Computed values

Zn2PI, S substituting for P in a sheet, 1 in 9 | HSEsol (remark: doubtful) | IP 4.28 eV